Compound; Symmetry; Theory; Remark; Magnetization M [μB/atom]
Ni2O5Si; P-1, triclinic; r2SCAN+U; the magnetic order is undecided; 0.03
Sr2InF7; Pnma; r2SCAN meta-GGA; -; 0.00
Ge3Te6Tm2; C2, monoclinic; r2SCAN+rVV10; 4f moments left out; 0.00
Co2Fe3Y; P6/mmm, hexagonal; r2SCAN+rVV10; -; 1.80